First-principles data

| Formula | Space group | Case | Theory | Remark | log10 of the equilibrium concentration of dissolved F in atoms per host atom at 100 °C | log10 of the equilibrium concentration of dissolved F in atoms per host atom at 400 °C | log10 of the equilibrium concentration of dissolved F in atoms per host atom at 800 °C |
|---|---|---|---|---|---|---|---|
| NbN | P-6m2 | interstitial F, under 1 bar of F2, if no compound forms | PBEsol on rescaled r²SCAN geometries | not checked against measurements | -18.5 | -12.6 | -9.8 |